Calculated properties

At the HSE06 on r2SCAN geometries level, an O atom (bonded to 3 In; to 4 In without the defect; 2.53 Å from the defect) at an O vacancy holding one H (charge -1; as H on metal; the missing O was bonded to 3 In and 1 Ga; nearest metals Ga at 1.6 Å, In at 2.3 Å, In at 2.6 Å, In at 3.0 Å and In at 3.6 Å) in amorphous In-Ga-O with In:Ga = 3:1 (remark: such values missed their lab check; a learned potential made the glass; it may ionize in a larger cell; metals trap two of the electrons, and in HSE06 such forms are almost never as stable as charge +1) shows a ¹⁷O NMR quadrupolar coupling parameter C_Q of 4.22 MHz.